DFT results

Q: What does r2SCAN give for BaMn2O4(O2)2 (Fddd)?
A: The bulk modulus B0 is 55 GPa.